With r2SCAN+D3(BJ), we obtain for monoclinic TaPtSe4 (P2/m, No. 10) (at 0.5 GPa) a density of states within about 0.2 eV of the Fermi level of 0.514 states/eV per atom. With MS-PBEl, we obtain for tetragonal Mn4Co2GaSi (P-4m2, No. 115) (remark: doubtful) a density of states within about 0.2 eV of the Fermi level of 0.340 states/eV per atom, a spin polarisation near the Fermi level of 99.98 % and a largest spin moment on one atom of 2.909 μB. Calculations on trigonal HfTa2S2Se4 (P3m1, No. 156) (+4.5% biaxial strain in the (0001) plane, other dimensions held) with rev-vdW-DF2 yield a density of states within about 0.2 eV of the Fermi level of 0.706 states/eV per atom, an energy relative to the unstrained cell of 52.55 meV/atom and a mean in-plane stress, positive in tension of 7.683 GPa. Calculations on tetragonal Co3Ni4 (I4/mmm, No. 139) (+1.6% uniaxial strain along [001]) with r2SCAN meta-GGA yield a density of states within about 0.2 eV of the Fermi level of 0.915 states/eV per atom, a spin polarisation near the Fermi level of -72.33 % and a largest spin moment on one atom of 1.922 μB. Calculations on rhombohedral Co5Cu3 (R-3m, No. 166) (+2.25% biaxial strain in the (0001) plane) with BEEF-vdW yield a density of states within about 0.2 eV of the Fermi level of 1.096 states/eV per atom, a spin polarisation near the Fermi level of -74.14 % and a largest spin moment on one atom of 1.680 μB. Calculations on orthorhombic Ge3Se2S (Amm2, No. 38) (+1.6% biaxial strain in the (001) plane) with r2SCAN meta-GGA yield a density of states within about 0.2 eV of the Fermi level of 0.060 states/eV per atom. Calculations on tetragonal FeCo8 (I4/mmm, No. 139) (+2% uniaxial strain along [110], other dimensions held) with DFT (PBEsol) yield a density of states within about 0.2 eV of the Fermi level of 1.059 states/eV per atom, a spin polarisation near the Fermi level of -70.09 %, a largest spin moment on one atom of 2.612 μB, an energy relative to the unstrained cell of 4.331 meV/atom and a uniaxial stress, positive in tension of 6.167 GPa. Calculations on rhombohedral Hf2Zr2NbN5 (R-3m, No. 166) with optB86b-vdW (remark: doubtful) yield a density of states within about 0.2 eV of the Fermi level of 0.377 states/eV per atom. With r2SCAN+SOC, we obtain for tetragonal VMoNi8 (P4/m, No. 83) a density of states within about 0.2 eV of the Fermi level of 1.088 states/eV per atom. Calculations on hexagonal Ru2B3 (P6_3/mmc, No. 194) (+1.12% shear strain between [11-20] and [0001]) with OFR2 yield a density of states within about 0.2 eV of the Fermi level of 0.203 states/eV per atom. With DFT (PBEsol), we obtain for Hf2B3C (Imm2) (-2% uniaxial strain along [010]) a density of states within about 0.2 eV of the Fermi level of 0.280 states/eV per atom, an energy relative to the unstrained cell of 3.512 meV/atom and a uniaxial stress, positive in tension of -6.032 GPa. With r2SCAN-L, we obtain for tetragonal NbCo2Pt (P4/mmm, No. 123) a density of states within about 0.2 eV of the Fermi level of 0.358 states/eV per atom, a mean Fermi velocity of 3.450 10⁵ m/s, a spin polarisation near the Fermi level of -68.46 % and a largest spin moment on one atom of 0.646 μB. With revTPSS, we obtain for tetragonal TaRhCo2 (P4/mmm, No. 123) (-3% biaxial strain in the (100) plane, other dimensions held) a density of states within about 0.2 eV of the Fermi level of 0.692 states/eV per atom and a mean Fermi velocity of 3.490 10⁵ m/s. With DFT (PBEsol), we obtain for fluorite-type NiSi2 (+1.5% biaxial strain in the (001) plane, other dimensions held) a density of states within about 0.2 eV of the Fermi level of 0.306 states/eV per atom, a mean Fermi velocity of 6.804 10⁵ m/s, an energy relative to the unstrained cell of 5.893 meV/atom and a mean in-plane stress, positive in tension of 4.822 GPa. With HSE06 hybrid DFT, we obtain for tetragonal Rb2Al2PbSn (P4mm, No. 99) (+4.5% shear strain between [110] and [001]) (remark: doubtful) a density of states within about 0.2 eV of the Fermi level of 0.116 states/eV per atom. Calculations on CoNiInSb (Pmma) (+1.5% biaxial strain in the (100) plane) with r2SCAN meta-GGA yield a density of states within about 0.2 eV of the Fermi level of 0.543 states/eV per atom, a spin polarisation near the Fermi level of -23.76 % and a largest spin moment on one atom of 1.234 μB.